Calculated properties

| compound | symmetry | case | theory | remark | result |
|---|---|---|---|---|---|
| Pd4Co3CuO8 | R-3m | - | CHGNet 0.3.0 (machine-learned potential) | - | K$_0$ 160 GPa |
| Pd | Fm-3m | Re substituting for Pd, 12.5% Re | LAK | - | electronic density of states near the Fermi level (within about 0.4 eV) 1.197 states/eV per atom; degree of spin polarisation around E$_F$ 1.76 %; highest spin magnetic moment among all atomic sites 2.652 μB |
| Gd1 In1 Ir1 | P31m, no. 157 | - | PBEsol | - | electronic density of states near the Fermi level (within about 0.4 eV) 0.698 states/eV per atom; degree of spin polarisation around E$_F$ -3.71 %; highest spin magnetic moment among all atomic sites 6.988 μB |
| Ag1 In5 Mg4 | P4/mmm, no. 123 | neutral vacant indium site ($\mathrm{Va_{In}}$) (site 3 of 3), 40-atom supercell, referenced to the pure elements | PBEsol | - | formation enthalpy 1.03 eV |
| Y2Ir3GaSi4 | P-4m2 | neutral Si vacancy (site 3 of 3), 30-atom cell | PBEsol | doubtful: the average over energy may be far from the value at the Fermi level itself, and can even change the other way | electronic density of states near the Fermi level (within about 0.4 eV) 0.504 states/eV per atom |
| Ga3 In4 P3 Sb4 | P1, no. 1 | magnesium replacing indium ($\mathrm{Mg_{In}}$) (site 2 of 4), sublattice concentration 1/8 | vdW-DF2 | doubtful: it includes the strain energy of another functional's geometry | ΔE$_{sub}$ -0.48 eV |
| Al1 Ca1 Pt2 Si1 (100) surface | P4/nmm, no. 129 | 4.1 Å thick | r²SCAN | doubtful | electronic density of states near the Fermi level (within about 0.2 eV) 0.355 states/eV per atom |
| Ba2CaMoO6 | C2/m | (010) surface, 5.9 Å film | PBEsol | - | ionization potential 4.84 eV |
| TaW3S5Se3 | P3m1 | - | HSEsol | - | electronic density of states near the Fermi level (within about 0.4 eV) 0.155 states/eV per atom |
| Au6 Hf1 Mg5 (100) surface | C2/m, no. 12 | 13.9 Å thick | r²SCAN | - | E$_{surf}$ 0.87 J/m2 |
| Ca4 Sc1 Te8 Y3 | R$\bar{3}$m, no. 166 | neutral calcium on the tellurium site ($\mathrm{Ca_{Te}}$) (next to 3 Ca, 1 Sc and 2 Y), 32-atom supercell | r²SCAN | - | mean outward relaxation of the nearest neighbours around the defect 0.219 angstrom; displacement d$_{max}$ of the most displaced host atom 0.808 angstrom |
| Mg1 S2 Zn1 | P$\bar{4}$m2, no. 115 | neutral helium in an interstitial position ($\mathrm{He_{i}}$), biaxially strained by +1.5% in the (001) plane, cell of 32 atoms | RS-DDH | - | calculated maximum gap around the Fermi energy 4.115 eV; calculated HOMO-LUMO gap 4.115 eV |
| MgW4Ir5 | P4/mmm | - | PBEsol | - | calculated band-gap energy 0.00 eV |
| Al2 B1 Ga4 P7 | R3m, no. 160 | neutral vacant gallium site ($\mathrm{Va_{Ga}}$) (site 3 of 4), 56-atom supercell | HSE06 | doubtful: the moment doesn't fit the electron count, so bands are partly filled on this k-mesh | calculated maximum gap around the Fermi energy 0.263 eV; calculated HOMO-LUMO gap 0.000 eV; net spin magnetic moment per cell 1.5 μB; highest spin magnetic moment among all atomic sites 0.391 μB |
| Al4 Cu2 Ni1 | I4/mmm, no. 139 | neutral nickel on the aluminum site ($\mathrm{Ni_{Al}}$), 28-atom supercell, referenced to the pure elements | PET-OMat-S (machine-learned potential) | - | formation enthalpy 0.02 eV |
| Y4AlCl5 | C2/m | - | PBEsol | - | cell volume per atom 26.4 Å³ per atom |
| CuAgGaAlTe4 | C2 | - | HSE06 | - | cell volume per atom 29.2 Å³ per atom |
| Ba2 O4 V1 (001) surface | I4/mmm, no. 139 | 19.9 Å thick | PBEsol | - | electronic density of states near the Fermi level (within about 0.2 eV) 0.420 states/eV per atom; degree of spin polarisation around E$_F$ 83.72 %; highest spin magnetic moment among all atomic sites 0.626 μB |
| Al1 Au3 Pd1 | C2/m, no. 12 | - | SevenNet-0 (machine-learned potential) | - | polycrystalline shear modulus in the Voigt-Reuss-Hill approximation 12.54 GPa; aggregate Young's modulus Y (VRH) 36.40 GPa; ν$_{VRH}$ 0.452; longitudinal wave velocity of the polycrystalline aggregate 3.162 km s⁻¹; polycrystalline transverse sound velocity 0.940 km s⁻¹; Debye temperature from elastic constants 124.2 K |
| Br2 Cl4 Rb2 Zr1 | C2/m, no. 12 | yttrium replacing zirconium ($\mathrm{Y_{Zr}}$), sublattice concentration 1/4 | r²SCAN | doubtful | net spin magnetic moment per cell 0.991 μB |
| LaCu7O12 | Im-3 | neutral La-on-Cu antisite (4-fold site), 40-atom cell, from the pure elements | HSE06 | doubtful: it includes the strain energy of another functional's geometry | formation enthalpy -5.98 eV |
| C3 Ge1 Si3 Sn1 | C2, no. 5 | boron replacing carbon ($\mathrm{B_{C}}$) (site 4 of 4), sublattice concentration 1/12 | MACE-MPA-0 (machine-learned potential) | - | ΔE$_{sub}$ 0.16 eV |
| Hf2 S10 Sn1 Ti2 | C2/m, no. 12 | ultrathin sheet, 2L | rVV10 | - | E$_{vac}$ − E$_{CBM}$ 5.84 eV |
| At4 Ba4 Pb1 | - | (001) slab, ca. 11 Å thick, in the ordered crystal's own setting, outermost At sites occupied by Cl | r²SCAN | - | calculated smallest direct gap 0.799 eV |
| Sc5 Sn1 Te5 | C2/m, no. 12 | - | r2SCAN+SOC | doubtful: it includes the strain energy of another functional's geometry | formation energy -1.30 eV atom⁻¹ |
| TaNb2Si6 | C222 | - | r²SCAN | - | electronic density of states near the Fermi level (within about 0.2 eV) 0.343 states/eV per atom |
| Fe1 O6 Os1 Sr1 | P312, no. 149 | - | SevenNet-l3i5 (machine-learned potential) | - | polycrystalline shear modulus in the Voigt-Reuss-Hill approximation 33.61 GPa; aggregate Young's modulus Y (VRH) 88.47 GPa; maximum zone-centre phonon frequency ω$_{max}$ of the modelled cell 736.2 cm-1; excess enthalpy over a mechanical mixture of P$\bar{3}$1m SrOs$_2$O$_6$ and P$\bar{3}$1m SrFe$_2$O$_6$ -216.2 meV/atom; ν$_{VRH}$ 0.316; longitudinal wave velocity of the polycrystalline aggregate 4.715 km s⁻¹ |
| Co1 I3 | C2/m, no. 12 | ultrathin sheet, 2L | HSE12 | - | calculated band-gap energy 2.08 eV |
| Ca2 La1 O6 Ta1 (010) surface | C2/m, no. 12 | 11.7 Å thick | HSE06 | - | calculated smallest direct gap 4.153 eV |
| MoWPt4 | Pmmn | - | PET-OMat-S (machine-learned potential) | - | formation energy -0.36 eV atom⁻¹ |
| V3GaC | Cmcm | - | r²SCAN | - | a-axis length 2.970 angstrom; cell length b 10.17 angstrom; lattice parameter c 7.938 angstrom |
| Pt1 Rh2 Ru1 (100) surface | I$\bar{4}$m2, no. 119 | 9.5 Å thick | TM | - | WF 5.23 eV |